DFT results

With PBE, we obtain for KRbAu$_{2}$ in Fm$\bar{3}$m (-2.4% biaxial strain in the (001) plane) a calculated density of 6.382 g/cm³, an average nearest-neighbor distance ⟨d$_{NN}$⟩ of 3.527 Å, a smallest first-neighbour distance of potassium of 3.527 Å, a maximum distance from K to its first-shell neighbors of 3.527 Å and an ε$_{⊥}$ (normal to the (001) plane) of 1.785 %.